Ni(CO3)(O2) (space group P1) was studied in DFT-HSE06, where its calculated E<sub>g</sub> (direct) equals 3.41 eV.

amorphous In5Se55Te40 was studied in r2SCAN with HSE06's shift, where its calculated Tauc optical gap equals 0.871 eV.

Within r2SCAN+rVV10, orthorhombic KCeCoSe<sub>3</sub> (space group Cmcm, No. 63) is found to have a size of the Co NMR quadrupolar coupling C<sub>Q</sub> of 8.79 MHz and a highest pure quadrupole resonance frequency of cobalt of 1.88 MHz.

Oxygen-site carbon in cubic perovskite SrSiO<sub>3</sub> (at the defect's most favorable μ limit) was studied in r2SCAN with HSE06 band edges (remark: further charges may be stable), where its formation energy at the VBM for charge state +2 equals 0.50 eV.

hexagonal Tl<sub>3</sub>BO<sub>3</sub> (space group P6<sub>3</sub>/m, No. 176) (T/K = 300) was studied in DFT-r2SCAN, where its lattice thermal conductivity κ<sub>l</sub> in the c direction equals 1.3 W m⁻¹ K⁻¹.

Within DFT-r2SCAN, cubic Ho<sub>3</sub>Os<sub>4</sub>Si<sub>13</sub> (space group Pm-3n, No. 223) is found to have a principal EFG component V<sub>zz</sub> at the Os site of -1.40 ×10²¹ V/m², a η<sub>Q</sub>(Os) of 0.00, a size of the Os NMR quadrupolar coupling C<sub>Q</sub> of 29.0 MHz and a highest pure quadrupole resonance frequency of osmium of 14.5 MHz.

rhombohedral MoCo (space group R-3m, No. 166) was studied in r2SCAN + SOC, where its magnetocrystalline anisotropy coefficient equals 0.33 MJ/m³, its MCA energy equals 0.053 meV per magnetic atom, its anisotropy field equals 1.6 T, its magnetic hardness parameter κ equals 1.23 and its upper bound on (BH)_max equals 54 kJ/m³.

Within r2SCAN + SOC, orthorhombic Fe<sub>2</sub>Ni<sub>3</sub>Rh (space group Cmmm, No. 65) is found to have a magnetocrystalline anisotropy coefficient of 0.059 MJ/m³ and a MCA energy of 0.0051 meV per magnetic atom.

The 197Au Mössbauer spectrum of FeNiAu (space group Imm2) was studied in DFT-r2SCAN, where its ΔE<sub>Q</sub>(Au) equals -1.25 mm/s, its principal EFG component V<sub>zz</sub> at the Au site equals -10.9 ×10²¹ V/m² and its η<sub>Q</sub>(Au) equals 0.69.

Within DFT-HSE06, monoclinic Cs<sub>8</sub>Au<sub>3</sub>Cl<sub>4</sub> (space group C2/m, No. 12) is found to have a calculated band gap of 0.30 eV.

Within r2SCAN with HSE06 band edges, tungsten in an interstitial position in cubic Sc<sub>2</sub>O<sub>3</sub> (at the defect's most favorable μ limit) (remark: further charges may be stable) is found to have a formation energy with the Fermi level at midgap of 4.83 eV.

Within DFT-HSE06, aluminum-site magnesium in tetragonal Al<sub>2</sub>CS (space group I-42d, No. 122) is found to have a (+1/0) donor level above the valence band of 0.35 eV and a (+1/0) donor level below the conduction band of 2.17 eV.